| Crystal | Symmetry | System | Method | Remark | Result |
|---|---|---|---|---|---|
| ScTaRuFe | F-43m | Nb substituting for Ta, 1 in 8 | OFR2 | doubtful | density of states within about 0.4 eV of the Fermi level 0.380 states/eV per atom |
| Ti3TaRu2 | P4/mmm | Zr at the Ta position, 1 out of 4 | r²SCAN+SOC | - | density of states within about 0.4 eV of the Fermi level 0.614 states/eV per atom |
| Ba2YZrO6 | C2/m | - | DFT-r2SCAN | - | density of states within about 0.4 eV of the Fermi level 0.926 states/eV per atom |
| Sc2NiAg | P4/mmm | neutral Ag on the Sc site, supercell size: 32 atoms | DFT-PBEsol | - | density of states within about 0.4 eV of the Fermi level 0.730 states/eV per atom |
| Ta4WMo5 | P4/mmm | neutral Ta vacancy (site 2 of 2), 40-atom cell | r²SCAN+SOC | - | density of states within about 0.4 eV of the Fermi level 0.646 states/eV per atom |
| Rh3CoRu3Ti | Pmm2 | - | DFT-r2SCAN | - | density of states within about 0.4 eV of the Fermi level 1.008 states/eV per atom; spin polarisation near the Fermi level 4.60 %; largest spin moment on one atom 1.830 μB |
| Mg2YPd | Cmcm | Au at the Pd position, 1 out of 6 | DFT-PBEsol | - | density of states within about 0.4 eV of the Fermi level 0.569 states/eV per atom |
| MnFe2Si | Fm-3m | Zn at the Mn position, doped with 25% zinc | WC | - | density of states within about 0.4 eV of the Fermi level 0.700 states/eV per atom; spin polarisation near the Fermi level 62.01 %; net spin moment of the cell 7.009 μB; largest spin moment on one atom 2.174 μB |
| Ta2W2VC5 | I4/mmm | neutral O interstitial, supercell size: 50 atoms | HSE12s | doubtful: the cells may differ in a second way, such as a distortion that only some of them made, so their differences needn't come from the stated change | density of states within about 0.4 eV of the Fermi level 0.320 states/eV per atom |
| Ti3Ir2Ga3 | P-62m | neutral Ti on the Ir site, supercell size: 24 atoms | r²SCAN+SOC | - | density of states within about 0.4 eV of the Fermi level 0.637 states/eV per atom |
| LaPdNiSb2 | P4/nmm | neutral Ni vacancy defect, supercell size: 30 atoms | DFT-PBEsol | - | density of states within about 0.4 eV of the Fermi level 0.459 states/eV per atom |
| HfTa3Mn8 | P3m1 | Co at the Mn position (site 4 of 4), doped with 4.17% cobalt | DFT-PBEsol | - | density of states within about 0.4 eV of the Fermi level 1.368 states/eV per atom; spin polarisation near the Fermi level 0.63 %; net spin moment of the cell 5.693 μB; largest spin moment on one atom 0.594 μB |